Computed values

DD-PBE0 on HSE06 geometries run on monoclinic hafnium dioxide, Hf-site In adjacent to O-site N, charge +3, spin 1/2, on the O site with 3 Hf at a mean 2.08 Å, about C1 symmetry, nucleus: Hf with 7 O at 2.02 to 2.24 Å and 1 N at 2.58 Å, 2.58 Å from the atom with the most spin (remark: the isotropic part lacks core polarization) finished: isotropic hyperfine coupling constant of ¹⁷⁷Hf = 15.5 MHz, axial part (A∥ − A_iso)/2 of the ¹⁷⁷Hf hyperfine tensor = 1.06 MHz